Calculated properties

| formula | space group | case | method | result | lab value |
|---|---|---|---|---|---|
| rhombohedral lead bismuth niobium oxide Pb<sub>2</sub>BiNbO<sub>6</sub> | #146 | - | rev-vdW-DF2 | average electron effective mass 0.90 m₀ | - |
| NiAs-type MgTe | #194 | +1% [11-20] uniaxial strain | r²SCAN | harmonic mean of the directional hole effective masses 0.342 m₀; strain energy E<sub>s</sub> 0.526 meV per atom; σ (uniaxial, tension positive) 0.644 GPa | - |
| rhombohedral Bi<sub>2</sub>Te<sub>3</sub> | #166 | +2.4% [0001] uniaxial strain, lateral dimensions fixed | rVV10 | harmonic mean of the directional hole effective masses 0.128 m₀; strain energy E<sub>s</sub> 2.520 meV per atom; σ (uniaxial, tension positive) 0.872 GPa | unstrained Bi2Te3 (R-3m): hole mass = 0.21 m_e (300 K) |
| GaAlSb2 | P-4m2 | P-4m2 order with 67% unlike pairs | r²SCAN | V/N 29 Å^3/atom | - |
| tetragonal Ta-Ti compound TaTi | #129 | biaxial ε<sub>∥</sub> = +1.5%, (100) plane | GGA-PBEsol | V/N 17 Å^3/atom | - |
| tetragonal Fe-Co-Ga compound FeCoGa | #107 | - | AM05 | density of states N(E) averaged over approximately E<sub>F</sub> ± 0.2 eV 0.725 states/eV per atom; average electron speed at the Fermi level 3.281 10⁵ m/s; spin polarization around the Fermi energy -37.57 %; largest atomic spin magnetic moment 2.242 μB | - |
| hexagonal NaInPH | #186 | - | GGA-PBEsol | formation enthalpy -0.2 eV per atom | - |
| Y4N2STeSe | P-1 | P-1 order with 60% unlike pairs | HSE | calculated band gap 2.1 eV | - |
| LuCuO3 | Pm-3m | on the lattice of LaCuO3 | SevenNet-0 (machine-learned potential) | polycrystalline longitudinal sound velocity 5.175 km/s; v<sub>t</sub> (polycrystal) 2.819 km/s; Debye temperature (elastic) 413.4 K | - |
| rhombohedral lanthanum manganese aluminum oxide La<sub>2</sub>MnAlO<sub>6</sub> | #148 | - | r2SCAN+rVV10 | formation enthalpy -3.3 eV per atom | - |
| monoclinic chromium gallium selenide CrGaSe<sub>3</sub> | #11 | antiferromagnetic order between adjacent (010) planes | rev-vdW-DF2 | largest atomic spin magnetic moment 2.844 μB; total energy with respect to the ferromagnetically initialized calculation -14.56 meV per Cr atom | - |
| monoclinic MoOBr<sub>2</sub> | #12 | biaxial ε<sub>∥</sub> = +3.6%, (100) plane | SG4 | density of states N(E) averaged over approximately E<sub>F</sub> ± 0.2 eV 0.432 states/eV per atom | - |
| rhombohedral Pt<sub>4</sub>GeTe<sub>5</sub> | #166 | biaxial ε<sub>∥</sub> = +1.2%, (11-20) plane | GGA-PBEsol | calculated band gap 0.0 eV | - |
| orthorhombic ordered Ta<sub>0.5</sub>Nb<sub>0.5</sub>N | #44 | - | WC | average electron effective mass 0.46 m₀ | - |
| tetragonal Hf-Fe-Pd compound HfFe<sub>2</sub>Pd<sub>9</sub> | #123 | +2% (110) biaxial strain, out-of-plane dimension fixed | HSE | density of states N(E) averaged over approximately E<sub>F</sub> ± 0.4 eV 0.325 states/eV per atom; spin polarization around the Fermi energy -16.16 %; largest atomic spin magnetic moment 3.914 μB | - |
| cubic Ti-Os-Fe-Al compound TiOsFeAl | #216 | - | GGA-PBEsol | bulk elastic modulus 222 GPa | - |